3C-carborundum by Tersoff (force field) => ΔE relative to R3m 0.00 meV per atom